First-principles data

Nb6Ta5Ti (Immm, No. 71) by rMS-RPBEl → mean density of states in a window of roughly ±0.4 eV centred on EF 1.460 states/eV per atom
YCu4Al2 (I4/mmm), (101) surface, 7.9 Å film by WC (remark: doubtful) → mean density of states in a window of roughly ±0.2 eV centred on EF 0.362 states/eV per atom
Al2As3In (Pmn21, No. 31), (100) surface, t_film = 6.2 Å by GW (G₀W₀@r2SCAN) → computed band gap Eg 1.6 eV
CuFSeSr (P4/nmm, No. 129), (100) surface, t_film = 8.0 Å by HSE → average distance from each atom to its closest neighbor 2.390 Å, separation of the film's two opposite outermost atomic planes 7.024 Å, shortest nearest-neighbor distance 2.364 Å
ordered Hf0.5Ti0.5Br3 (P-31m, No. 162), selenium substitutional on bromine, doped with 5.56% selenium by r2SCAN+D3(BJ) (remark: doubtful) → mean density of states in a window of roughly ±0.4 eV centred on EF 0.255 states/eV per atom, spin polarisation in the vicinity of the Fermi level 44.00 %
Ag8Cu (P-1, No. 2) by PET-MAD-S 1.6 (machine-learned potential) (remark: without LO-TO splitting) → ω_max(Γ) 162 cm⁻¹
GePt2SrZn (I-4m2, No. 119), (100) surface, t_film = 8.7 Å by PET-OMAD-S (machine-learned potential) → specific surface energy 1.0 J/m²
Ta5W4Zn (P4/mmm, No. 123) by GGA-PBEsol → incompressibility 239 GPa